Computed values

ErPdSn (Pnma); r²SCAN; optical dielectric constant (real part, 633 nm) 0.06; dielectric loss factor ε″ at 633 nm wavelength 14